Simulation summary

r2SCAN molecular dynamics gives one impact of a neutral 50 eV Ar atom on β-Si3N4(0001) with 6.0 NH2 and 6.0 NH per nm², after 4.0 exchanges per nm² of NH2 for F (incident along the normal, on a line that passes 1.43 Å from F 0.2 Å below the top and 1.64 Å from H 0.8 Å below the top, slab at 0 K) (remark: one trajectory, not a mean) a maximum N recoil energy in the slab of 8.92 eV, a maximum H recoil energy in the slab of 1.83 eV and a maximum F recoil energy in the slab of 6.05 eV.